DFT results

Crystal & Symmetry & Case & expt. & Theory & Remark & Computed band gap [eV] \\
\hline
monoclinic HgPb2S6Sn3 & C2/m, #12 & - & - & PBEsol & doubtful: the gap is so narrow that the bands may be crossed or inverted & 0.14 \\
ScPt2In & P4/mmm & - & - & HSE06 & - & 0.00 \\
tetragonal PdSb3Zr2 & P-4m2, #115 & - & - & HISS & - & 0.00 \\
monoclinic O3Sb2 & P2_1/c, #14 & biaxial ε∥ = -2.4%, (010) plane & unstrained O3Sb2 (senarmontite, Fd-3m): band gap 4.2 eV & GW (G0W0@HSE06) & - & 3.68 \\